crystal; case; functional; remark; IP [eV]
As2STe2; atomically thin sheet, bilayer, parallel stacking, Te over Te; r2SCAN+D3(BJ); -; 4.88
H2S2Sr; atomically thin sheet, double layer, interlayer rotation 180°, H–H eclipsed across the interface; PBEsol+D3(BJ); -; 5.24
nickel dioxide (NiO2); atomically thin sheet; HSE06+D3; -; 9.84
AsGaSiTe; atomically thin sheet, bilayer, one layer rotated by 180°, Te directly above Si; PBEsol+D3(BJ); doubtful; 5.11
HISeZr; atomically thin sheet, bilayer, one layer rotated by 180°, Se directly above H; DFT (r2SCAN); doubtful; 3.07
Bi2Pb2S5; atomically thin sheet, bilayer, parallel stacking, S over Bi; sX-LDA; doubtful: the run may have ended in a false, metastable or unconverged electronic or spin state; 6.56
gallium selenide (GaSe); atomically thin sheet, double layer, interlayer rotation 180°, Se–Se eclipsed across the interface; HSEsol; -; 6.10
silicon disulfide (SiS2); atomically thin sheet; PBEsol+D3(BJ); -; 6.29
LuOBr; sheet, two layers, turned 180°, Br over O; r2SCAN+D3(BJ); -; 7.42
At2Pb; atomically thin sheet, double layer, interlayer rotation 180°, At over a subsurface At site; HSE12; -; 6.42
AlGaSSe; atomically thin sheet, bilayer, parallel stacking, Se over Se; DFT (LDA); doubtful; 5.17
cadmium bromide (CdBr2); atomically thin sheet, bilayer, one layer rotated by 180°, Br directly above Cd; HSE06@PBE; -; 7.97